{"compound": "HCO adsorbed on Mo(321) precovered with 2.4 (Cp) per nm²", "system": "1.67 nm² cell", "method": "RPBE//rev-vdW-DF2", "remark": "the same calculation in rev-vdW-DF2 missed its lab check on clean surfaces; the layer rearranges into a lower form than its reference", "formation energy E_f with respect to gaseous CH4, H2O and H2 [eV]": 1.13}
{"compound": "CH2CH2I on I/Ru(0001) at an I precoverage of 4.9 atoms/nm²", "system": "cell cross-section 1.02 nm^2", "method": "optB88-vdW//rev-vdW-DF2", "remark": "the same calculation in rev-vdW-DF2 missed its lab check on clean surfaces; an adsorbed state may be short-lived", "formation energy E_f with respect to gaseous CH4, HI and H2 [eV]": 1.33}
{"compound": "NH2NH on Cp-precovered Rh(111) (1.9 Cp/nm²)", "system": "cell cross-section 1.57 nm^2", "method": "optB88-vdW//rev-vdW-DF2", "remark": "the same calculation in rev-vdW-DF2 missed its lab check on clean surfaces", "formation energy ΔEf with respect to gaseous NH3 and H2 [eV]": 0.78}
{"compound": "Ru(CH3C(O)CHC(CH2)O)(acac)2 adsorbed on Al/Ru-terminated RuAl(110)", "system": "acac: acetylacetonate", "method": "RPBE//rev-vdW-DF2", "remark": "the same calculation in rev-vdW-DF2 missed its lab check", "formation energy relative to Ru(s), CH4(g), H2O(g) and H2(g) [eV]": 20.31}
{"compound": "a-La2O3/a-HfO2 interface with a nearby oxygen vacancy", "system": "3-coordinated site (all Hf) in a-HfO2, 5.4 Å away from interface 1, EF at the top of the a-La2O3 valence band, μ set by molecular O2", "method": "r2SCAN", "remark": "one site in one model; not converged with the cell's size; a lower structure may be missing; not checked against measurements", "defect formation energy in charge state +2 [eV]": -0.13}
{"compound": "oxygen vacancy near the interface between nitrided SiO2 and the polar faces of 4H-SiC", "system": "2.0 Å into the amorphous SiO2 from interface 1, the Si face, (0001), of 4H-SiC against nitrided SiO2, at a site bonded to 2 Si, Fermi level at the VBM of 4H-SiC, against O2 molecules", "method": "r2SCAN", "remark": "one site in one model; the carrier is trapped on other atoms nearby; its rebonding leaves an atom further out short of a bond; not checked against measurements", "defect formation energy in charge state +1 [eV]": 3.95}
{"compound": "O vacancy near the interface of HfO2/SiO2 on Si(001) (model 2)", "system": "1.0 Å into the amorphous SiO2 from interface 3, the second interface of SiO2 with HfO2, at a site bonded to 2 Si, Fermi level at the VBM of Si, against O2 molecules", "method": "HSE06", "remark": "one site in one model; not checked against measurements", "defect formation energy in charge state +1 [eV]": 6.30, "defect formation energy in charge state 0 [eV]": 5.67}
{"compound": "Al(iPr-amd)(C2H5) adsorbed on Al/Cu-terminated η2-CuAl(001) (axes b < c < a)", "system": "iPr-amd: N,N'-diisopropylacetamidinate", "method": "r²SCAN+rVV10//rev-vdW-DF2", "remark": "the same calculation in rev-vdW-DF2 missed its lab check", "formation energy relative to Al(s), CH4(g), NH3(g) and H2(g) [eV]": 6.05}
{"compound": "Ni(CO) adsorbed on the (100) facet of NiAl with Al as the terminating layer", "method": "rev-vdW-DF2", "remark": "this method missed its lab check", "formation energy relative to Ni(s), CH4(g), H2O(g) and H2(g) [eV]": 0.49}
{"compound": "atomic Si adsorbed on Si-terminated NbSi2(10-12) precovered with 13.7 Si per nm²", "system": "1.53 nm² cell", "method": "RPBE//rev-vdW-DF2", "remark": "the same calculation in rev-vdW-DF2 missed its lab check on clean surfaces; the surface itself rearranges; the layer has a lower arrangement that the search missed", "formation energy ΔEf with respect to gaseous SiH4 and H2 [eV]": 0.14, "E_ads − E_ads(clean surface), positive if weaker [eV]": 0.28}
{"compound": "oxygen vacancy in amorphous indium–titanium oxide (In:Ti atomic ratio 5:1)", "system": "mean over sites, EF = Ec, versus ½O2", "method": "HSE06 (relaxed in HSE06)", "remark": "a learned potential made the glass; not checked against measurements; single trapped electrons weren't searched, and may be lower in hybrids", "formation energy in charge state +2 [eV]": 2.76}
{"compound": "interstitial O in amorphous In-Ga-Zn oxide (In:Ga:Zn = 2:3:1)", "system": "at a site where it rests at charge 0 as a peroxide ion, with O bonded to Ga at 1.90 Å, In at 2.16 Å, and O bonded to Ga at 1.94 Å, Zn at 2.18 Å, Fermi level at the conduction band minimum, against ½O2", "method": "HSE06", "remark": "a learned potential made the glass; not checked against measurements, and a related check on crystals missed; one site in one model; includes a lasting rearrangement of the glass", "formation energy in charge state -2 [eV]": -1.80}
{"compound": "interstitial H near the interface of nitrided SiO2 on Si(110)", "system": "position 0.5 Å into a-SiO2 from interface 1, 1 N nearest neighbours at charge +1, 1 Si nearest neighbours at charge -1, EF at the top of the Si valence band, chemical potential set by H2 molecules", "method": "HSE06", "remark": "one site in one model; the H stays a proton, with its electrons on the stack's own atoms; not checked against measurements", "defect formation energy in charge state 0 [eV]": 1.20}
{"compound": "Hf(NH)Br4 adsorbed on the Hf/N-terminated HfN(100) surface", "method": "optB88-vdW//rev-vdW-DF2", "remark": "the same calculation in rev-vdW-DF2 missed its lab check", "formation energy relative to Hf(s), HBr(g), NH3(g) and H2(g) [eV]": -11.71}
{"compound": "Ga-vacancy defect near the interface of a pseudomorphically strained Al0.25Ga0.75N epilayer on GaN(0001)", "system": "4.2 Å into the GaN from interface 2, the N face, (000-1), of GaN against Al0.25Ga0.75N, at a site bonded to 4 N, Fermi level at the VBM of GaN, against α-Ga", "method": "HSE06", "remark": "one site in one model; the defect moves or rebonds away from this site; a hybrid's energy for a metal is a doubtful reference; not checked against measurements", "defect formation energy in charge state +4 [eV]": 5.14, "defect formation energy in charge state +2 [eV]": 6.20}
{"compound": "interstitial oxygen near the interface between amorphous SiO2 and the underlying amorphous InGaZnO4", "system": "4.7 Å into the amorphous InGaZnO4 from interface 1, bonded to 1 Ga + 1 In + 1 O at charge +2, bonded to 2 Ga + 2 In at charge -2, Fermi level at the VBM of amorphous InGaZnO4, against O2 molecules", "method": "HISS", "remark": "one site in one model; its depth differs with its charge; not checked against measurements", "defect formation energy in charge state +2 [eV]": -1.75, "defect formation energy in charge state +1 [eV]": -0.22}
{"compound": "CF3C(O)O adsorbate on Ir(100)", "method": "r²SCAN+rVV10//rev-vdW-DF2", "remark": "the same calculation in rev-vdW-DF2 missed its lab check", "E_form using H2O, CH4, HF and H2 gases as references [eV]": 3.77}
{"compound": "SiCH3* on Si-terminated NiSi2(111) precovered by CH3* at 5.2 nm⁻²", "system": "cell cross-section 1.15 nm^2", "method": "r²SCAN+rVV10//rev-vdW-DF2", "remark": "the same calculation in rev-vdW-DF2 missed its lab check on clean surfaces", "formation energy E_f with respect to gaseous CH4, SiH4 and H2 [eV]": 0.19, "E_ads − E_ads(clean surface), positive if weaker [eV]": 0.06}
{"compound": "interstitial hydrogen near the interface between amorphous La2O3 and the underlying amorphous SiO2", "system": "site 2.8 Å deep on the a-La2O3 side of interface 1, coordination 1 La + 1 O for q = +1, 4 La for q = -1, EF at the a-La2O3 VBM, chemical potential from molecular H2", "method": "HISS", "remark": "one site in one model; not checked against measurements", "defect formation energy in charge state +1 [eV]": -3.72}
{"compound": "N_O near the a-HfO2/a-InGa3Zn2O8 interface", "system": "1.9 Å into the amorphous HfO2 from interface 1, at a site bonded to 3 Hf + 1 Zn, Fermi level at the VBM of amorphous InGa3Zn2O8, against N2 molecules and O2 molecules", "method": "HISS", "remark": "one site in one model; includes a wider rearrangement of the stack; not converged with the cell's size; not checked against measurements", "defect formation energy in charge state +5 [eV]": -10.75, "defect formation energy in charge state +4 [eV]": -8.44, "defect formation energy in charge state +3 [eV]": -4.79}
{"compound": "vacant Si site near the interface between a SiO2 overlayer and Si0.75Ge0.25(110) constrained to the in-plane lattice of Si", "system": "depth 2.9 Å in Si0.75Ge0.25 from interface 1, site bonded to 2 Ge and 2 Si, EF at VBM of Si0.75Ge0.25, relative to Si", "method": "HISS", "remark": "one site in one model; not checked against measurements", "defect formation energy in charge state -2 [eV]": 5.35}
{"compound": "interstitial H near the orthorhombic HfO2(100)/amorphous Al2O3 interface", "system": "1.5 Å into the orthorhombic HfO2 from interface 1, bonded to 1 Hf + 1 O at charge +1, bonded to 2 Hf at charge -1, Fermi level at the VBM of orthorhombic HfO2, against H2 molecules", "method": "HSE06", "remark": "one site in one model; the H stays a proton, with its electrons on the stack's own atoms; not checked against measurements", "defect formation energy in charge state 0 [eV]": 2.50}
{"compound": "CH3NCH adsorbed on Al-terminated Ni2Al3(10-11)", "method": "r²SCAN+rVV10//rev-vdW-DF2", "remark": "the same calculation in rev-vdW-DF2 missed its lab check", "formation energy E_f with respect to gaseous CH4, NH3 and H2 [eV]": 1.09}
{"compound": "TaBr on Si-terminated TaSi2(10-12) with 15.7 preadsorbed Si atoms per nm²", "system": "cell cross-section 1.53 nm^2", "method": "r²SCAN+rVV10//rev-vdW-DF2", "remark": "the same calculation in rev-vdW-DF2 missed its lab check on clean surfaces; the layer has a lower arrangement that the search missed; the layer is metastable", "reaction energy of formation from solid tantalum, gaseous HBr and gaseous H2 [eV]": -2.68}
{"compound": "Zr(cyclo[CCHCHCHCH])CpCl2 adsorbed on Si-terminated ZrSi2(021) (axes c < a < b)", "method": "optB88-vdW//rev-vdW-DF2", "remark": "the same calculation in rev-vdW-DF2 missed its lab check", "formation energy relative to Zr(s), CH4(g), HCl(g) and H2(g) [eV]": 4.77}
{"compound": "interstitial silver near the interface between amorphous HfO2 and the underlying amorphous InGaZn4O7", "system": "3.7 Å into the amorphous InGaZn4O7 from interface 2, bonded to 4 O at charge +5, bonded to 3 O + 3 Zn at charge +1, Fermi level at the VBM of amorphous InGaZn4O7, against fcc Ag", "method": "r2SCAN", "remark": "one site in one model; includes a wider rearrangement of the stack; the defect moves or rebonds away from this site; its depth differs with its charge; not checked against measurements", "defect formation energy in charge state +4 [eV]": -1.08, "defect formation energy in charge state +3 [eV]": -0.86, "defect formation energy in charge state +2 [eV]": -0.61}
{"compound": "single F-for-O substitution in amorphous-phase Ga2O3", "system": "mean over 9 sites with 2 Ga around the defect's anion, Fermi level at the conduction band minimum, against ½F2 and ½O2", "method": "HSE06", "remark": "a learned potential made the glass; not checked against measurements", "formation energy in charge state +1 [eV]": 0.19}
{"compound": "Ge vacancy near the SiO2/strained Si0.5Ge0.5(001) interface (in-plane lattice parameter of Si)", "system": "9.1 Å into the Si0.5Ge0.5 from interface 2, site bonded to 2 Ge + 2 Si, EF at the Si0.5Ge0.5 VBM, vs. Ge", "method": "r2SCAN", "remark": "one site in one model; not checked against measurements", "defect formation energy in charge state +1 [eV]": 3.72, "defect formation energy in charge state 0 [eV]": 3.28, "defect formation energy in charge state -3 [eV]": 4.33, "defect formation energy in charge state -4 [eV]": 5.38}
{"compound": "amorphous In-Zn-O (In:Zn = 1:3) containing one interstitial O2 molecule", "system": "at a site beside a void where it rests at charge 0 as a triplet O2 molecule, with O bonded to Zn at 2.45 Å, In at 2.46 Å, and O bonded to Zn at 2.34 Å, Fermi level at the conduction band minimum, against O2 gas", "method": "HSE06 (relaxed in HSE06)", "remark": "a learned potential made the glass; not checked against measurements, and a related check on crystals missed; without dispersion; one site in one model", "formation energy in charge state -1 [eV]": 0.56, "formation energy in charge state -2 [eV]": 0.26}
{"compound": "Zr(C2H4)I3 adsorbed on Al-terminated D023-ZrAl3(110)", "method": "r²SCAN+rVV10//rev-vdW-DF2", "remark": "the same calculation in rev-vdW-DF2 missed its lab check", "formation energy relative to Zr(s), CH4(g), HI(g) and H2(g) [eV]": -5.12}
{"compound": "N_O near the a-Al2O3/a-In3GaZn2O8 interface", "system": "0.1 Å into the amorphous In3GaZn2O8 from interface 1, at a site bonded to 1 Al + 1 Ga + 1 In, Fermi level at the VBM of amorphous In3GaZn2O8, against N2 molecules and O2 molecules", "method": "HSE06", "remark": "one site in one model; includes a wider rearrangement of the stack; its depth differs with its charge; not checked against measurements", "defect formation energy in charge state +2 [eV]": 0.78}
{"compound": "SiH2CH3 adsorbed on Ru/Si-terminated CsCl-type RuSi(110) precovered with 8.2 CH3 per nm²", "system": "cell cross-section 0.97 nm^2", "method": "RPBE//rev-vdW-DF2", "remark": "the same calculation in rev-vdW-DF2 missed its lab check on clean surfaces; the surface itself rearranges; the layer rearranges into a higher form than its reference, and a lower one may exist", "formation energy E_f with respect to gaseous CH4, SiH4 and H2 [eV]": 1.25, "E_ads − E_ads(clean surface), positive if weaker [eV]": 1.68}